DFT results

- gas-phase reaction SiBrI3 → SiBrI + I2: RPBE//PBE0-D3(BJ) (remark: not checked against measurements) ΔH_298K of reaction 222.4 kJ mol⁻¹
- gas-phase reaction MoO2Br2 + SiH(NH2)3 → MoH(O)(OSi(NH2)3)Br2, second reactant: a molecular model of a hydride on nitride; surface modeled: silicon nitride: PW6B95-D3(BJ)//ωB97X-D3(BJ) (remark: not checked against measurements; the new group bends back onto the metal, which a surface may not allow) 298 K reaction enthalpy -113.1 kJ mol⁻¹
- vapor-phase conversion of AlH(CH3)2 and AlCl3 into AlH(CH3)Cl and Al(CH3)Cl2 by exchange of ligands: CCSD(T)//ωB97X-D3(BJ) (remark: not checked against measurements) 298 K reaction enthalpy -29.4 kJ mol⁻¹
- homogeneous gas reaction NiCl2 + CH3 → NiCl + CH3Cl (abstraction route): CCSD(T)//ωB97X-D3(BJ) (remark: the same calculation in ωB97M-V missed its lab check on transition metals' reaction enthalpies) 298 K reaction enthalpy 15.6 kJ mol⁻¹
- gas-phase reaction SiH2I2 → SiHI2 + H: optB88-vdW//PBE0-D3(BJ) (remark: not checked against measurements) ΔH_298K of reaction 345.8 kJ mol⁻¹
- gas-phase reaction Si2H6 + NH3 → SiH2(SiH3)(NH2) + H2: ωB97M(2)//PBE0-D3(BJ) ΔH_298K for the reaction -25.2 kJ mol⁻¹
- gas-phase silylation reaction NbF5 + SiH2Cl2 → Nb(SiHCl2)F4 + HF: PBE0-D3(BJ)//ωB97X-D3(BJ) (remark: not checked against measurements) 298 K reaction enthalpy 147.0 kJ mol⁻¹
- gas-phase reaction Hf(CH3)2Cp2 + cyclo[OSiH2OSiH2OSiH2] → Hf(OSiH2OSiH2OSiH2CH3)(CH3)Cp2, second reactant: a molecular model of a siloxane ring of three Si; surface modeled: silica: r2SCAN-D4//ωB97X-D3(BJ) (remark: not checked against measurements) 298 K reaction enthalpy -108.7 kJ mol⁻¹
- gas-phase reaction Ir(MeCp)(cod) → Ir(cod) + MeCp, cod: 1,5-cyclooctadiene: ωB97M(2)//PBE0-D3(BJ) (remark: not checked against measurements; far from the other functionals) ΔH_298K of reaction 512.2 kJ mol⁻¹
- gas-phase reaction Al(Me-amd)(CH3)2 → Al(Me-amd)(CH3) + CH3, Me-amd: N,N'-dimethylacetamidinate: CCSD(T)//PBE0-D3(BJ) (remark: not checked against measurements) ΔH_298K of reaction 354.0 kJ mol⁻¹
- gas-phase reaction AlH(CH3)I → AlI + CH4: ωB97M(2)//PBE0-D3(BJ) (remark: not checked against measurements) ΔH_298K of reaction 53.2 kJ mol⁻¹
- gas-phase oxidative addition of HCl to Co(CO)3 to form CoHCl(CO)3: CCSD(T)//ωB97X-D3(BJ) (remark: the same calculation in ωB97M-V missed its lab check on transition metals' reaction enthalpies; a large T1 diagnostic; the path may end in a higher isomer of the product) 298 K reaction enthalpy -78.1 kJ mol⁻¹
- the gas-phase reaction TaF4(OiPr) → TaHF4 + Me2CO: ωB97M(2)//PBE0-D3(BJ) (remark: not checked against measurements) ΔH_298K for the reaction 220.1 kJ mol⁻¹
- gas-phase reaction TiCl4 + H2O → TiCl3(OH) + HCl: CCSD(T)//PBE0-D3(BJ) (remark: not checked against measurements) ΔH_298K for the reaction 10.8 kJ mol⁻¹
- the gas-phase reaction SiF2(CH3)2 → C2H6 + SiF2: optB88-vdW//PBE0-D3(BJ) (remark: not checked against measurements) ΔH_298K of reaction 189.5 kJ mol⁻¹
- gas-phase reaction MoO2Br2 + cyclo[OSiH2OSiH2OSiH2OSiH2] → MoO2(OSiH2OSiH2OSiH2OSiH2Br)Br, second reactant: a molecular model of a siloxane ring of four Si; surface modeled: silica: r2SCAN-D4//ωB97X-D3(BJ) (remark: not checked against measurements) 298 K reaction enthalpy 9.4 kJ mol⁻¹
- vapor-phase conversion of InCl3 and Zn(C2H5)2 into In(C2H5)Cl2 and Zn(C2H5)Cl by exchange of ligands: ωB97M-V//ωB97X-D3(BJ) (remark: not checked against measurements) 298 K reaction enthalpy -66.4 kJ mol⁻¹, ΔG_rxn (100 °C, 1 bar) -70.1 kJ mol⁻¹, ΔG_rxn (200 °C, 1 bar) -70.9 kJ mol⁻¹, ΔG_rxn (300 °C, 1 bar) -71.8 kJ mol⁻¹, ΔG_rxn (400 °C, 1 bar) -72.6 kJ mol⁻¹
- gas-phase reaction RuOF2 → RuF2 + O: r2SCAN-D4//PBE0-D3(BJ) (remark: not checked against measurements; a ground state's spin is unsure; spin-orbit coupling is treated only roughly) ΔH_298K of reaction 441.4 kJ mol⁻¹
- bimolecular gas-phase insertion step SiH2 + SiH2I2 → SiH2ISiH2I: PBE0-D3(BJ)//ωB97X-D3(BJ) 298 K reaction enthalpy -255.6 kJ mol⁻¹
- gas-phase reaction AlH2(NEtMe) → AlH + HNEtMe: ωB97M(2)//PBE0-D3(BJ) (remark: not checked against measurements) ΔH_298K for the reaction 208.4 kJ mol⁻¹
- gas-phase silylation reaction TiF4 + SiHCl3 → Ti(SiCl3)F3 + HF: ωB97M-V//ωB97X-D3(BJ) (remark: not checked against measurements) 298 K reaction enthalpy 193.0 kJ mol⁻¹, ΔG_rxn (100 °C, 1 bar) 194.5 kJ mol⁻¹, ΔG_rxn (200 °C, 1 bar) 196.2 kJ mol⁻¹, ΔG_rxn (300 °C, 1 bar) 197.9 kJ mol⁻¹, ΔG_rxn (400 °C, 1 bar) 199.6 kJ mol⁻¹
- gas-phase reaction La(NEt2)3 → LaH(NEt2)2 + EtN=CHMe: ωB97M-V//PBE0-D3(BJ) (remark: not checked against measurements) ΔH_298K for the reaction 174.9 kJ mol⁻¹, Gibbs free energy change of the reaction at 298 K and 1 bar 115 kJ mol⁻¹, Gibbs free energy change of the reaction at 500 K and 1 bar 71 kJ mol⁻¹, Gibbs free energy change of the reaction at 700 K and 1 bar 27 kJ mol⁻¹
- protolytic cleavage of a ligand from TiI4 by HN(CH3)2 yielding Ti(N(CH3)2)I3 and HI in the gas phase: r2SCAN-D4//ωB97X-D3(BJ) (remark: the same calculation in ωB97M-V missed its lab check on transition metals' reaction enthalpies) 298 K reaction enthalpy 24.0 kJ mol⁻¹
- gas-phase reaction TiI4 + NH3 → TiI3(NH2) + HI: PBE0-D3(BJ) (remark: not checked against measurements) ΔH_298K for the reaction 59.3 kJ mol⁻¹, ΔS_rxn at 298 K and 1 bar 37 J/(mol K)